Simulation summary

According to HSE, a Nb atom occupying a Hf lattice site (NbHf) in t-hafnia (remark: this method missed its lab check) has a highest stable charge state of 1 e and a lowest charge state that is stable of -1 e.
At the r2SCAN+rVV10//rev-vdW-DF2 level, the reaction Ru(chd)* → Ru(cyclo[CH2CHCHCHCHCH])* + H* on Ru(0001) (chd: 1,3-cyclohexadiene) (remark: this method puts whole depositions too far uphill) shows a ΔEr (each adsorbed species calculated separately) of -0.56 eV.
At the LC-ωPBE-D3(BJ)/SMD//B3LYP-D4 level, the aqueous cleavage of the Si-Si bond of SiH2(SiH3)-SiH3 (a cluster model of silicon) by HCl (3 further explicit waters, etchant at 1 mol/L, its parts already together, direct path with no adduct) (remark: this method missed its lab check; the change with temperature is unreliable) shows a base-10 logarithm of the per-bond Eyring rate in s⁻¹ at 80 °C and a pre-associated etchant concentration of 1 mol L⁻¹ of -8.1.
According to HSE06-D3(BJ)//r2SCAN+rVV10, the reaction Ge-H* + aniline → Ge-NHPh* + H2 on Si0.5Ge0.5(100), with OH on each dimer's Si and H on its Ge, on alternate sides of the row (1.22 nm² cell) (remark: r2SCAN+rVV10 missed its lab check on barriers; one random arrangement of the alloy) has an ETS − EIS, with the adsorbed state as initial state (IS) of 1.75 eV and an energy of the transition state with respect to the separated reactants of 0.92 eV.
At the r2SCAN+rVV10 level, one CO2 molecule in carbon-doped oxide (SiCOH) with two CH3 for every three Si (amorphous Si27C18O45H54 model) (at the transition state in the bottleneck of one simulation cell, centered 1.99 Å from the nearest atom of the unperturbed glass, shortest contact O···H 2.29 Å) (remark: the glass is a bond-switching model; one of the path's saddles is unconfirmed, so the barrier may be too low; a lower path may be missing) shows a guest harm. vib. freq. (highest, glass fixed) of 2410 1/cm, a harmonic wavenumber ν̃ of the 2nd highest guest mode in a rigid glass matrix of 1360 1/cm, a 3rd highest harmonic normal-mode frequency of the gas species with the glass network fixed of 640 1/cm, a 4th highest harmonic normal-mode frequency of the gas species with the glass network fixed of 630 1/cm, a 5th highest harmonic normal-mode frequency of the gas species with the glass network fixed of 160 1/cm and a 6th highest harmonic normal-mode frequency of the gas species with the glass network fixed of 120 1/cm.
At the ωB97M-V//ωB97X-D3(BJ) level, the gas-phase dissociative ionization e⁻ + RhCp → Rh⁺ + Cp + 2 e⁻ (remark: not checked against measurements; an atom's spin-orbit lowering may be too small) shows a thermodynamic threshold (T = 0 K) of 10.41 eV.
According to r2SCAN+rVV10, a free-standing (001) slab of monoclinic (P21/c) Hf0.5Zr0.5O2 with 6 cation layers (alternating Hf/Zr atomic layers, clean surfaces) (remark: not checked against measurements) has an effective coordination number (ECoN) of cation layer 1 from the higher-vacuum-level surface of 4.9, an effective coordination number (ECoN) of cation layer 2 from the higher-vacuum-level surface of 6.3, an effective coordination number (ECoN) of cation layer 3 from the higher-vacuum-level surface of 6.6, an effective coordination number (ECoN) of cation layer 4 from the higher-vacuum-level surface of 6.6, an effective coordination number (ECoN) of cation layer 5 from the higher-vacuum-level surface of 6.3 and an effective coordination number (ECoN) of cation layer 6 from the higher-vacuum-level surface of 4.9.
At the GGA-PBEsol level, the step along [010] on the Al-terminated (100) surface of cubic NiAl (nickel monoaluminide) (Pm-3m, No. 221) (single-height step on vicinal (301) with 8.6 Å wide terraces, no reconstruction, PBEsol lowest-energy edge at midpoint chemical potentials, minimum coordination number 8 at Al, Al-deficient by 0.5 atoms per repeat unit with respect to the bulk and terraces, at the Al site with coordination number 9 within 2.98 Å) shows an outward displacement from the bulk position normal to the vicinal surface of -0.01 Å and an average bond length change relative to bulk of -0.8 %.